Calculated properties

Task: estimate the r²SCAN result for Mn3Ga2Al2 (C2/m).
Answer: Mn 3d PDOS per atom integrated over occupied states 5.8, band center ε_3d − EF of occupied Mn states -2.48 eV, Ga 4s PDOS per atom integrated over occupied states 1.1, band center ε_4s − EF of occupied Ga states -7.04 eV, Ga 4p PDOS per atom integrated over occupied states 2.5 and band center ε_4p − EF of occupied Ga states -3.94 eV

Q: What does r2SCAN+rVV10 give for InTiS2 (P3m1)?
A: The In 5s PDOS per atom integrated over occupied states is 1.4, the band center ε_5s − EF of occupied In states is -4.41 eV, the In 5p PDOS per atom integrated over occupied states is 1.5, the Ti 3d PDOS per atom integrated over occupied states is 2.7, the band center ε_3d − EF of occupied Ti states is -3.54 eV and the S 3p PDOS per atom integrated over occupied states is 4.6.

Q: What does r²SCAN give for Zr6PtBi (Pm-3)?
A: The Zr 4d PDOS per atom integrated over occupied states is 3.2, the band center ε_4d − EF of occupied Zr states is -1.46 eV, the Pt 5d PDOS per atom integrated over occupied states is 8.8, the band center ε_5d − EF of occupied Pt states is -3.46 eV, the Bi 6s PDOS per atom integrated over occupied states is 1.5 and the band center ε_6s − EF of occupied Bi states is -11.97 eV.

Q: What does r2SCAN+rVV10 give for Cs6K3GaSb4 (P6_3/mmc)?
A: The Cs 5p PDOS per atom integrated over occupied states is 6.0, the mean energy of the filled cesium 5p states measured from the valence band edge is -9.85 eV, the K 3p PDOS per atom integrated over occupied states is 6.0, the mean energy of the filled potassium 3p states measured from the valence band edge is -14.76 eV, the Ga 4s PDOS per atom integrated over occupied states is 1.2 and the mean energy of the filled gallium 4s states measured from the valence band edge is -6.06 eV.